Compound, Symmetry, Case, Theory, Relative energy ΔE_RPBE with respect to the trial's reported lower-energy structure [meV/atom]
Heusler Pd2ZrAl, Fm-3m, compare: structure, RPBE against the same structure relaxed again, 12
calcite lutetium borate, R-3c, compare: structure, RPBE against the same structure relaxed again, -22